First-principles data

Crystal & Space group & Method & Result \\
\hline
RaSrHfZrO$_6$ & P2$_1$/m & r2SCAN meta-GGA & formation energy from the elements -3.56 eV/atom \\
Sr$_2$YBiO$_6$ & Fm$\bar{3}$m & r2SCAN meta-GGA & splitting of the top two valence bands 0.00 eV \\
MgTi$_2$VO$_6$ & R3 & r2SCAN+U & hole effective mass m$_h$* in the (001) plane 8.3 m_e \\
InNbO4 & Cmmm & r2SCAN meta-GGA & mean atoms-in-molecules (AIM) basin volume for In 11.3 Å³; mean atoms-in-molecules (AIM) basin volume for Nb 9.1 Å³; mean atoms-in-molecules (AIM) basin volume for O 13.4 Å³ \\
ZrFe$_4$Al & F$\bar{4}$3m & r2SCAN meta-GGA & magnetization 1.07 T; degree of spin polarisation at the Fermi energy -22 % \\
Y3Os4Si12 & Cmce & r2SCAN meta-GGA & bulk modulus B$_0$ 169 GPa \\
Cs$_3$Y$_3$HfS$_8$ & R$\bar{3}$m & r2SCAN+rVV10 & effective mass of conduction electrons within the a–b plane 0.49 m_e; electron mass parallel to the c-axis 0.84 m_e \\
Fe$_2$SbS$_3$ & Pm & r2SCAN meta-GGA & electronic density of states at the Fermi level N(E$_F$) 0.22 per eV per atom \\
ordered Rb$_{0.5}$K$_{1.5}$ZnH$_{4}$ & P$\bar{3}$m1 & r2SCAN shifted to the HSE06 gap & photon energy hν at the 1 per micron onset of direct absorption 4.27 eV; theoretical E$_{onset}$ − E$_g$ 0.01 eV; photon energy hν at the 10 per micron onset of direct absorption 5.14 eV; direct absorption coefficient at 589 nm 0.00 per μm; ideal solar cell efficiency for a 0.5 μm thick absorber with direct absorption only 0.0 % \\
RbCd(SO4)2 & P-3 & r2SCAN meta-GGA & worst-axis ρ$_{0λ}$ 83.5 ×10⁻¹⁶ Ω m²; current spin polarisation P -100 % \\
Sc$_5$Al$_2$Bi$_2$ & Cmce & r2SCAN meta-GGA & volume-normalised absorption cross-section of a small spherical particle in water over 400–700 nm 16 μm²/μm³; volume-normalised absorption cross-section of a small spherical particle in water over 700–1350 nm 6.7 μm²/μm³ \\
TbZn3As3 & P63/mmc & r2SCAN meta-GGA & closest Zn–As contact distance 2.37 Å; closest Tb–As contact distance 2.93 Å \\